Q: What does r2SCAN give for interstitial Mg in Y4ZnSi3 in Pmm2 (remark: with one Zn atom pushed out of its site)?
A: The voltage for one added Mg atom is -1.05 V and the volume that one added Mg atom takes up is 23.0 Å³.